Calculated properties

mBEEF run on aluminum tin oxide (Al2Sn2O7) (C2/c, #15) finished: calculated bandgap energy = 2.83 eV
r2SCAN run on Cs2HfClBr5 (I4mm), on the lattice of Cs2TiClBr5 (remark: doubtful) finished: average electron effective mass = 1.49 mₑ
BEEF-vdW run on intermetallic Co2Ni3Al3 (Amm2, #38), at a pressure of 7.5 GPa finished: net spin moment = 0.14 μB/atom
SevenNet-l3i5 (machine-learned potential) run on In3Ga2Sb5 (I-4m2) finished: VRH shear modulus G = 14.27 GPa, polycrystalline Young's modulus (Hill) = 37.49 GPa, elastic constant C11 = 56.16 GPa, elastic constant C12 = 19.48 GPa, elastic constant C13 = 25.78 GPa, elastic constant C33 = 46.95 GPa
HSE06 run on CoNi3Ge2Si2 (Amm2, #38) finished: DOS within ~0.2 eV of E_F = 0.130 states/eV per atom
rSCAN run on gold silver antimonide (Au5AgSb) (P4/mmm, #123), -3% biaxial strain parallel to (100) finished: DOS within ~0.2 eV of E_F = 0.357 states/eV per atom
r2SCAN run on Mg2GeO4 (Cmc21, #36) finished: hole eff. mass (directional harmonic avg.) = 1.748 mₑ
PBEsol run on AuPd2CuSn2 (P3m1) finished: atomic volume = 16.7 Å³ per atom
HSE06 run on barium titanium oxide (Ba3TiO5) (P-43m, #215) finished: isotropic Poisson ratio (VRH) = 0.369, longitudinal wave velocity of the polycrystalline aggregate = 4.486 km/s, transverse acoustic velocity v_T in polycrystalline form = 2.045 km/s, Debye temperature from elastic constants = 254.9 K
PBEsol run on lithium cadmium indium selenide (LiCd2InSe4) (I-42m, #121) (remark: without LO-TO splitting) finished: maximum zone-center phonon frequency (no LO-TO splitting) = 337 cm⁻¹
HSE06 run on BeNi2Si (P4/mmm) finished: bulk modulus = 201 GPa
TM run on RuCo2PtRh2Al6 (Pmm2) finished: DOS within ~0.4 eV of E_F = 0.343 states/eV per atom